DFT results

RhAl in Pm-3m, #221, free-standing 1.52 nm diameter [110] nanowire, longitudinal transport at 300 K, one 58-atom Al29Rh29 unit per period by r²SCAN (remark: not checked against measurements; magnetic here, unlike the bulk, perhaps spuriously; its moments gain little, and may vanish with more k-points; the k-mesh may miscount a channel) -> Sharvin conductance 7.79 G₀, ballistic conductance normalised to cross-sectional area 0.332 ×10¹⁵ S/m², ballistic conductance per area normalized to the bulk value 0.807, σ/σ_bulk in the constant relaxation time approximation with τ = τ_bulk 0.448, majority-spin fraction of the ballistic conductance 51 %
Al3Sc in Pm-3m, #221, free-standing 0.55 nm diameter [110] nanowire, longitudinal transport at 300 K, one 8-atom Al6Sc2 unit per period by r²SCAN (remark: not checked against measurements; another spin state competes) -> ballistic conductance at E − EF = -0.2 eV 3.00 G₀, ballistic conductance at E − EF = -0.1 eV 3.01 G₀, ballistic conductance at E − EF = +0.1 eV 4.66 G₀, ballistic conductance at E − EF = +0.2 eV 3.42 G₀
Ru2Si in Pnma, #62, free-standing 0.45 nm diameter [001] nanowire, longitudinal transport at 300 K, one 9-atom Ru6Si3 unit per period by RPBE on rescaled r2SCAN geometries (remark: not checked against measurements; partly reconstructed from the ideal cut) -> ballistic conductance at E − EF = -0.2 eV 1.37 G₀, ballistic conductance at E − EF = -0.1 eV 0.745 G₀, ballistic conductance at E − EF = +0.1 eV 0.651 G₀, ballistic conductance at E − EF = +0.2 eV 1.02 G₀
Ir in Fm-3m, #225, free-standing 1.69 nm diameter [110] nanowire, 43-atom repeat unit, axial transport at 300 K by RPBE on rescaled r2SCAN geometries (remark: not checked against measurements; the k-mesh may miscount a channel) -> ballistic conductance at E − EF = -0.2 eV 47.7 G₀, ballistic conductance at E − EF = -0.1 eV 44.2 G₀, ballistic conductance at E − EF = +0.1 eV 45.2 G₀, ballistic conductance at E − EF = +0.2 eV 40.8 G₀
NiSi2 in Fm-3m, free-standing 0.63 nm diameter [110] nanowire, 9 atoms per repeat, as Ni3Si6, 300 K, current along the wire by r²SCAN (remark: not checked against measurements) -> Sharvin conductance 4.83 G₀, ballistic conductance normalised to cross-sectional area 1.22 ×10¹⁵ S/m², ballistic conductance per area normalized to the bulk value 2.21, σ/σ_bulk in the constant relaxation time approximation with τ = τ_bulk 2.80
RhSi in Pnma, #62, free-standing 0.58 nm diameter [010] nanowire, longitudinal transport at 300 K, one 6-atom Rh3Si3 unit per period by r²SCAN (remark: not checked against measurements) -> ballistic conductance at E − EF = -0.2 eV 2.02 G₀, ballistic conductance at E − EF = -0.1 eV 2.00 G₀, ballistic conductance at E − EF = +0.1 eV 1.60 G₀, ballistic conductance at E − EF = +0.2 eV 1.75 G₀
TiSi2 in Fddd, #70, free-standing 0.95 nm diameter [010] nanowire, axes chosen so that a < b < c, 42-atom Ti14Si28 repeat unit, axial transport at 300 K by r²SCAN (remark: not checked against measurements; partly reconstructed from the ideal cut) -> Sharvin conductance 3.33 G₀, ballistic conductance normalised to cross-sectional area 0.362 ×10¹⁵ S/m², ballistic conductance per area normalized to the bulk value 0.609, σ/σ_bulk in the constant relaxation time approximation with τ = τ_bulk 0.219
WSi2 in I4/mmm, #139, free-standing 1.65 nm diameter [110] nanowire, longitudinal transport at 300 K, one 72-atom W24Si48 unit per period by RPBE on rescaled r2SCAN geometries (remark: not checked against measurements; functionals differ widely on its moments; its moments gain little, and may vanish with more k-points; the k-mesh may miscount a channel) -> ballistic conductance at E − EF = -0.2 eV 7.05 G₀, ballistic conductance at E − EF = -0.1 eV 5.02 G₀, ballistic conductance at E − EF = +0.1 eV 5.73 G₀, ballistic conductance at E − EF = +0.2 eV 6.13 G₀
Nb in Im-3m, free-standing 1.97 nm diameter [111] nanowire, 48 atoms per repeat, 300 K, current along the wire by RPBE on rescaled r2SCAN geometries (remark: not checked against measurements; the k-mesh may miscount a channel) -> Sharvin conductance 33.5 G₀, ballistic conductance normalised to cross-sectional area 0.840 ×10¹⁵ S/m², ballistic conductance per area normalized to the bulk value 0.457, σ/σ_bulk in the constant relaxation time approximation with τ = τ_bulk 0.259
IrAl in Pm-3m, #221, free-standing 1.56 nm diameter [111] nanowire, longitudinal transport at 300 K, one 74-atom Al37Ir37 unit per period by PBEsol on rescaled r2SCAN geometries (remark: not checked against measurements; the k-mesh may miscount a channel) -> Sharvin conductance 9.70 G₀, ballistic conductance normalised to cross-sectional area 0.393 ×10¹⁵ S/m², ballistic conductance per area normalized to the bulk value 1.21, σ/σ_bulk in the constant relaxation time approximation with τ = τ_bulk 0.488
NbSi2 in P6_222, #180, free-standing 0.84 nm diameter [2-1-10] nanowire, longitudinal transport at 300 K, one 18-atom Nb6Si12 unit per period by RPBE on rescaled r2SCAN geometries (remark: not checked against measurements; partly reconstructed from the ideal cut) -> Sharvin conductance 3.60 G₀, ballistic conductance normalised to cross-sectional area 0.501 ×10¹⁵ S/m², ballistic conductance per area normalized to the bulk value 1.42, σ/σ_bulk in the constant relaxation time approximation with τ = τ_bulk 1.58
WC in P-6m2, free-standing 1.54 nm diameter [2-1-10] nanowire, 52 atoms per repeat, as W26C26, 300 K, current along the wire by RPBE on rescaled r2SCAN geometries (remark: not checked against measurements; functionals differ widely on its moments; its moments gain little, and may vanish with more k-points; the k-mesh may miscount a channel) -> ballistic conductance at E − EF = -0.2 eV 11.7 G₀, ballistic conductance at E − EF = -0.1 eV 11.7 G₀, ballistic conductance at E − EF = +0.1 eV 12.2 G₀, ballistic conductance at E − EF = +0.2 eV 13.8 G₀